{"compound": "TiTcNiAl", "space_group": "F-43m", "method": "r2SCAN meta-GGA", "bulk modulus B_0 [GPa]": 196}
{"compound": "TaNbCo4Mo2", "space_group": "P-4m2", "method": "DFT (PBEsol)", "V/N [Å3/atom]": 13.1}
{"compound": "BiSF", "space_group": "P3m1", "method": "rev-vdW-DF2", "bulk modulus B_0 [GPa]": 39}
{"compound": "Ca2AuZn2Sb3", "space_group": "P63/mmc", "system": "external pressure of 0.5 GPa", "method": "r2SCAN meta-GGA", "calculated energy gap [eV]": 0.00}
{"compound": "MgHg4SeTe4", "space_group": "R3m", "method": "r2SCAN meta-GGA", "V/N [Å3/atom]": 34.0}
{"compound": "K2AgCl", "space_group": "Cmcm", "method": "DFT-LDA", "formation energy [eV/atom]": -1.03}
{"compound": "Mn5CoNi", "space_group": "R3m", "method": "r2SCAN meta-GGA", "formation energy [eV/atom]": 0.44}
{"compound": "RuAgCo", "space_group": "Pmm2", "method": "DFT (PBEsol)", "net magnetization [μ_B/atom]": 0.60}